With r2SCAN+rVV10, we obtain for Ca/Zr co-substituted wurtzite GaN with cation-site fractions of 4.17% Ca and 4.17% Zr (fully relaxed, single Ga₄₄Ca₂Zr₂N₄₈ SQS, single domain) a frozen-ion piezoelectric constant e33 of -0.87 C/m², an ion-relaxation contribution to e33 of 1.89 C/m² and an elastic constant C33 without internal-strain relaxation of 428 GPa. Calculations on the reaction Ru(chd)(CO)3 → Ru(chd)(CO)2* + CO (Ru(chd)(CO)3 = tricarbonyl(1,3-cyclohexadiene)ruthenium) at a full inhibitor layer of (dimethylamino)trimethylsilane (bound by SiMe3(NMe2) + H* → SiC3H9* + C2H7N; 2.8 per nm²) on amorphous SiO₂ with 4.1 OH per 100 Å² of surface (cell footprint 1.45 nm², gas pressure set to 10 Pa) with transition-state theory on ωB97M-V//r2SCAN+rVV10 (remark: not checked against measurements; from a constrained structure, not a true saddle; one patch of a glass that a learned potential made; the slab has a lower form; with estimated vibrations) yield an Arrhenius activation energy of the reaction from the adsorbed state at 250 °C of 1.86 eV, a log10 k_fwd (k_fwd in s⁻¹, adsorbed reactant) at 250 °C of -4.0 and a decadic logarithm of the reaction probability per incident molecule at 250 °C of -17.0. With B2GP-PLYP-D3(BJ)//ωB97X-D3(BJ), we obtain for the gas-phase electron-impact dissociative ionization e + HCNH → HNC⁺ + H + 2e (parent molecule: iminomethyl radical) (remark: not checked against measurements) a thermodynamic threshold energy at 0 K of 13.40 eV. Calculations on one adsorbed Ni atom on an Cu(100) substrate with transition-state theory on RPBE with r2SCAN+rVV10's prefactor (remark: the same calculation in r2SCAN+rVV10 missed its lab check on barriers; the prefactor is assumed, and may be tenfold off) yield a site-exchange rate per path with a top-layer atom, 25 °C of 17 s⁻¹, a site-exchange rate per path with a top-layer atom, 100 °C of 3300 s⁻¹, a site-exchange rate per path with a top-layer atom, 250 °C of 1.3e+06 s⁻¹ and a site-exchange rate per path with a top-layer atom, 400 °C of 3.5e+07 s⁻¹. With GGA-PBEsol, we obtain for the step along [1-10] on the (110) surface of RuAl (space group Pm-3m) (unreconstructed, one layer high, from the vicinal (2 2 -1) surface with terraces 6.0 Å wide, lowest-energy edge termination in PBEsol at midway chemical potentials, whose least coordinated atom is Al with 7 neighbours, with 0.5 more Al atoms per period than the crystal and its terraces would have, for the Ru atom with 11 neighbours within 3.09 Å) an outward relaxation perpendicular to the vicinal surface relative to the bulk-terminated position of 0.05 Å, an average change from bulk in the lengths of bonds to neighboring atoms of 0.1 % and a centre of gravity of the occupied d states referenced to the Fermi energy of -1.96 eV. Calculations on HCOOH(ads) → HCOO(ads) + H(ads) on the Ir(211) surface with harmonic transition-state theory on optB88-vdW//rev-vdW-DF2 (remark: the same calculation in rev-vdW-DF2 missed its lab check on barriers) yield a log10 of the forward rate constant in s⁻¹ at 200 °C of 11.6, a log10 of the forward rate constant in s⁻¹ at 300 °C of 11.8, a log10 of the forward rate constant in s⁻¹ at 400 °C of 12.0, a lg(k_rev/s⁻¹) at 300 °C, site-normalised, unit coverages of 1.3 and a log10 of the fraction of gas-phase collisions with the surface that lead to reaction at 300 °C of 0.0. Calculations on F_i in amorphous InGaZnO₄ with a low mass density of 5.53 g/cm³ (site where it relaxes to a fluoride ion in the -1 charge state, F coordinated to Ga (2.00 Å) and In (2.20 Å), Fermi level at the CBM, relative to ½F₂) with HSE06 (relaxed in HSE06) (remark: a learned potential made the glass; not checked against measurements; one site in one model) yield a formation energy in charge state -1 of -3.14 eV. With RPBE + Boltzmann transport with electron-phonon scattering, we obtain for hexagonal YPtP (space group P6̄m2, hexagonal) (remark: the same calculation in r2SCAN missed its lab check) an electrical resistivity due to phonon scattering at 295 K, current along a of 34.2 μΩ cm, a ρph along the c axis at 295 K of 27.1 μΩ cm, a phonon-limited resistivity 3/Tr(σ) at 295 K of 31.5 μΩ cm and a phonon-limited electron mean free path at 295 K, calculated as ρλ divided by the phonon-limited resistivity of 5.72 nm. With r2SCAN molecular dynamics, we obtain for a primary N recoil in hexagonal AlN (space group P6₃mc, hexagonal) (wurtzite, PKA bonded to 4 Al, 192-atom supercell at 0 K, recoil direction [-0.79 -0.21 1 -0.34], 40° from the direction to a bonded neighbor, impact parameter 1.2 Å with the Al atom 1.5 Å ahead, single trajectory at a PKA energy of 29.7 eV) a potential energy relative to the perfect crystal at 26.51 fs of 16.04 eV, a potential energy relative to the perfect crystal at 38.72 fs of 21.43 eV, a potential energy relative to the perfect crystal at 58.17 fs of 23.76 eV, a potential energy relative to the perfect crystal at 86.35 fs of 19.08 eV, a potential energy relative to the perfect crystal at 131.71 fs of 19.93 eV and a potential energy relative to the perfect crystal at 196.92 fs of 17.18 eV. With ωB97M-V//ωB97X-D3(BJ), we obtain for the gas-phase ion-pair formation e⁻ + CuCl(C2Me2) → Cu(C2Me2)⁺ + Cl⁻ + e⁻ (C2Me2: 2-butyne) (remark: not checked against measurements) a thermodynamic threshold energy at 0 K of 7.08 eV. Calculations on polar orthorhombic ZrO₂ (space group 29) with a cation-site Ce fraction of 6.25% ((111) thin film, +3% epitaxial strain, one Zr₃₀Ce₂O₆₄ SQS supercell, lowest unconstrained path found for ferroelectric switching of 32 f.u.) with r2SCAN+rVV10 (remark: not checked against measurements; its saddle is one of uniform reversal) yield an activation barrier for ferroelectric switching of 3.0 meV per formula unit. Calculations on the reaction O-H* + MoO2Cl2 → O-MoO2Cl* + HCl at a full inhibitor layer of 1,2,4-triazole (bound by triazole + OH* → C2H2N3* + H2O; 2.7 per nm²), less one molecule per cell, on amorphous Al₂O₃ with 7.2 OH per 100 Å² of surface (cell footprint 1.11 nm², gas pressure set to 10 Pa) with transition-state theory on HSE06-D3(BJ)//r2SCAN+rVV10 (remark: not checked against measurements; one patch of a glass that a learned potential made; the slab has a lower form; with estimated vibrations) yield a common logarithm of the net per-site reaction rate in s⁻¹ at 250 °C, competition from other reactions ignored of 4.2, a common logarithm of the net per-site reaction rate in s⁻¹ at 400 °C, competition from other reactions ignored of 4.2 and a common logarithm of the net per-site reaction rate in s⁻¹ at 550 °C, competition from other reactions ignored of 4.1. With PBEsol + Boltzmann transport with a constant mean free path, we obtain for TiAs2-type HfSb₂ (structure optimized with r2SCAN, axes chosen so that b > a > c) (remark: not checked against measurements) a [ρ(B) − ρ(0)]/ρ(0) (orbital, B ⊥ J, mean of three axes, Bλ = 100 T nm) of 4.1 %, a [ρ(B) − ρ(0)]/ρ(0) (orbital, B ⊥ J, mean of three axes, Bλ = 1000 T nm) of 100 %, an orbital Δρ∥/ρ0 averaged over three axes at Bℓ = 100 T·nm of 1.3 % and an orbital Δρ∥/ρ0 averaged over three axes at Bℓ = 1000 T·nm of 12 %. Calculations on the reaction Si-O + NH3 → Si-NH2 + H-O of one molecule with one Si-O bond in porous OSG (SiCOH) network of composition Si₂₇C₁₈O₄₅H₅₄ with three Si atoms for every two methyl groups (for one representative 1.62 Å Si–O bond, attacked Si coordinated by 3 O and 1 C, leaving O by 2 Si, Si–O–Si angle 152°) with r2SCAN+rVV10 (remark: the glass is a bond-switching model) yield a zero-point energy correction to the pre-reaction complex energy (relative to the free gas and the empty glass) of 0.04 eV, a transition-state ΔZPE with respect to the free molecule and the bare glass of 0.03 eV and a zero-point energy correction to the reaction energy (relative to the free gas and the empty glass) of 0.08 eV. With r2SCAN + T-matrix and Boltzmann transport, we obtain for Hf-site vanadium in m-HfO₂ (+1 charge state, 1 × 10²⁰ defects per cm³, excluding scattering by free carriers, isotropic average) (remark: this method missed its lab check on dopants that give free carriers; the defect's scattering is probably a little low; the host's anharmonic force constants fit less well than usual) a reduction in lattice thermal conductivity at 300 K of 17 % and a thermal resistivity increment ΔW (300 K) of 16 m K/kW. With ωB97X-D3(BJ), we obtain for the product complex of the gas-phase reaction Si(CH3)3(OCH3) + Si(OH)(OSiH3)3 → Si(CH3)3(OSi(OSiH3)3) + CH3OH (singlet; second reactant: a molecular model of a lone silanol; surface modeled: silica) a Si-O internuclear distance for the bond broken in going from reactants to products of 4.07 Å, a Mayer bond order (MBO) of the Si–O bond cleaved during the reaction of 0.00, a H-O internuclear distance for the bond broken in going from reactants to products of 2.10 Å, a Mayer bond order (MBO) of the H–O bond cleaved during the reaction of 0.02, a Si-O internuclear distance for the bond formed in going from reactants to products of 1.67 Å and a Mayer bond order (MBO) of the Si–O bond created during the reaction of 1.01. Calculations on an O atom (bonded to 1 In, 1 Ga and 1 Zn; 3.06 Å from the defect) at interstitial H (charge +1; as a hydroxyl; nearest metals Zn at 2.4 Å, Ga at 2.5 Å, In at 2.6 Å, In at 2.9 Å and Ga at 3.0 Å) in amorphous In-Ga-Zn oxide (In:Ga:Zn = 3:2:1) with HSE06 on r2SCAN geometries (remark: such values missed their lab check; a learned potential made the glass) yield a ¹⁷O quadrupole coupling constant (C_Q) of 5.46 MHz. With optB88-vdW//rev-vdW-DF2, we obtain for RuO(cymene) adsorbed on Ru(0001) (cymene: p-cymene) (remark: the same calculation in rev-vdW-DF2 missed its lab check) a formation energy (reference phases: Ru(s), CH₄(g), H₂O(g), H₂(g)) of 7.22 eV. With transition-state theory on optB88-vdW//r2SCAN+rVV10 (no better than guessing on published processes), we obtain for the initial uptake of MoCl5 after the inhibitor trimethoxy(propyl)silane (100 Pa; a layer with a one-molecule gap in each cell wherever it stays) on Si(100)-(2×1), with one H on each dimer atom versus amorphous SiO2 with 4.1 OH per nm² (precursor at 10 Pa) (remark: r2SCAN+rVV10 missed its lab check on sticking probabilities; first steps on ideal surfaces, not a film's selectivity; one patch of a glass that a learned potential made; the slab has a lower form; this approach missed its lab check on selectivity; uptake on SiO2 may be too low) an uptake-rate ratio of hydrogen-passivated silicon to SiO₂ at 250 °C (log10 scale) of -1.8, an uptake-rate ratio of hydrogen-passivated silicon to SiO₂ at 400 °C (log10 scale) of -1.2 and an uptake-rate ratio of hydrogen-passivated silicon to SiO₂ at 550 °C (log10 scale) of -3.0. Calculations on CH₃OH* → CH₂OH* + H* on Mo(110) already carrying 10.7 × 10¹⁴ F adatoms/cm² (A = 1.12 nm²) with RPBE//rev-vdW-DF2 (remark: not checked against measurements; the layer rearranges into a lower form than its reference; the layer rearranges into a higher form than its reference, and a lower one may exist; the layer has a lower arrangement that the search missed) yield a reaction energy E_rxn, non-interacting separate adsorbates of -0.21 eV. Calculations on the gas-phase silylation TS for SiHCl₃ + SiH₄ → SiH₃SiCl₃ + H₂ (singlet pathway) with ωB97X-D3(BJ) yield a Si-H distance (shorter breaking bond) of 1.64 Å, a Si-H Mayer bond order (shorter breaking bond) of 0.54, a Si-H distance (longer breaking bond) of 1.83 Å, a Si-H Mayer bond order (longer breaking bond) of 0.28, a forming Si–Si bond length of 2.58 Å and a MBO of the forming Si–Si bond of 0.55. With ωB97M-V//PBE0-D3(BJ), we obtain for the gas-phase reaction SbMe2(iPr) → SbMe2 + iPr an enthalpy of bond dissociation at 298 K of 221.1 kJ mol⁻¹, a Gibbs free energy change of the reaction at 298 K and 1 bar of 164 kJ mol⁻¹, a Gibbs free energy change of the reaction at 500 K and 1 bar of 125 kJ mol⁻¹ and a Gibbs free energy change of the reaction at 700 K and 1 bar of 87 kJ mol⁻¹. Calculations on the gas-phase dissociative ionization e⁻ + SnCl3(NEt2) → SnCl2(NEt2)⁺ (as loosely held pieces) + Cl + 2 e⁻ with r2SCAN-D4//ωB97X-D3(BJ) (remark: not checked against measurements) yield a thermodynamic threshold energy at 0 K of 9.40 eV. Calculations on Sr on Ga's site in beta-Ga2O3 (space group C2/m) (on the 4i site with 6 O neighbours at a mean 2.00 Å) with DD-RSH-CAM (remark: a lower state may be missing; the carriers may be the host's own; a charge may not be stable; the host's gap may be too wide; this method missed its lab check) yield a (+1/0) donor level above the valence band of 1.25 eV and a (+1/0) donor level below the conduction band of 4.49 eV. With HSE06 on r2SCAN geometries, we obtain for an O atom (bonded to 3 Ga; 3.35 Å from the defect) at interstitial H (charge +1; as a hydroxyl; nearest metals Ga at 2.3 Å, Ga at 2.3 Å, Ga at 2.5 Å, Ga at 2.9 Å and In at 3.2 Å) in a-In-Ga-O (cation ratio In:Ga = 1:1) (remark: such values missed their lab check; a learned potential made the glass) a ¹⁷O quadrupole coupling constant (C_Q) of 5.75 MHz. With HSE06//r2SCAN+rVV10, we obtain for the removal of one surface atom as SO(g) on monolayer MoS2, after adsorbing 0.7 O per nm² (1.40 nm² cell) (remark: not checked against measurements; an upper bound) a removal energy of the most easily removed site found, with surface species providing any ligands of 3.43 eV. With DFT-LDA, we obtain for the P21/c monoclinic phase of HfO₂ with Si dopants occupying 6.25% of cation sites (epitaxially strained to the (111) plane of the polar phase at -2% biaxial strain, in its own lowest-energy orientation, single Hf₃₀Si₂O₆₄ SQS) (remark: not checked against measurements; the monoclinic phase is strongly distorted) a shortest edge length of the pseudo-cubic unit cell of 4.949 Å, a second-longest pseudocubic lattice parameter of 5.082 Å and a longest cell edge in the pseudocubic setting of 5.289 Å. Calculations on an In atom (bonded to 5 O; 3.87 Å from the defect) at an O vacancy (charge 0; the missing O was bonded to 4 Ga; nearest metals Ga at 1.3 Å, Ga at 1.6 Å, Ga at 2.3 Å, Ga at 2.3 Å and Ga at 3.4 Å) in a-In-Ga-O (cation ratio In:Ga = 1:5) with r²SCAN (remark: such values missed their lab check, which had only other elements; a learned potential made the glass) yield a quadrupole coupling constant C_Q of ¹¹⁵In of 429 MHz and a quadrupolar asymmetry of 0.77. Calculations on BaGe (space group Cmcm) (r2SCAN structure, axes c < a < b) with r2SCAN + Boltzmann transport with a constant mean free path (remark: not checked against measurements) yield a [ρ(B) − ρ(0)]/ρ(0) (orbital, B ⊥ J, mean of three axes, Bλ = 100 T nm) of 2.8 %, a [ρ(B) − ρ(0)]/ρ(0) (orbital, B ⊥ J, mean of three axes, Bλ = 1000 T nm) of 140 %, an orbital Δρ∥/ρ0 averaged over three axes at Bℓ = 100 T·nm of 0.26 % and an orbital Δρ∥/ρ0 averaged over three axes at Bℓ = 1000 T·nm of 4.3 %. With ωB97M-V//ωB97X-D3(BJ), we obtain for loss of Cl⁻ from gaseous AlFCl₂⁻ to give AlFCl (remark: not checked against measurements) a ΔE of dissociation at 0 K of 2.56 eV. With r²SCAN, we obtain for C on Si's site next to interstitial F in diamond cubic Si (space group Fd-3m) (charge +1, C1 but nearly Cs symmetry, local vibrational mode: the 4th highest of 4) a Δω_harm (¹²C→¹³C at defect C) of -16.2 cm-1. With r²SCAN, we obtain for an O atom (bonded to 2 In and 2 Zn at 1.93 to 2.29 Å) in amorphous In-Ga-Zn oxide (In:Ga:Zn = 3:1:2) (defect-free, quenched sample 3) (remark: such values missed their lab check; a learned potential made the glass) a ¹⁷O quadrupole coupling constant (C_Q) of -1.83 MHz and a quadrupolar asymmetry of 0.38.